compound & space group & theory & remark & result \\
\hline
CrAlF6 & R-3 & r2SCAN meta-GGA & - & max. atomic spin moment m$_s$ 2.554 μ_B \\
ordered In$_{0.25}$Al$_{0.75}$P$_{0.75}$As$_{0.25}$ & #156 & DFT (PBEsol) & without LO-TO splitting & ω$_{max}$(Γ) 447 1/cm \\